Li2Bi2ZrO4Se2 [No. 139] was studied in HLE17, where its calculated band-gap energy equals 2.3 eV.

Within rSCAN, HfSSe [P63mc] (+1.5% uniaxial strain along [1-100], other dimensions held) is found to have a calculated band-gap energy of 1.1 eV.